Simulation summary

DD-RSH-CAM gives Mo_i in 4H-SiC (P6_3mc) a nearest-neighbor Mo-C distance (charge state +3) of 2.11 Å, a nearest-neighbor Mo-C distance (charge state +2) of 2.14 Å, a nearest-neighbor Mo-Si distance (charge state +1) of 2.18 Å and a nearest-neighbor Mo-Si distance (charge state 0) of 2.19 Å.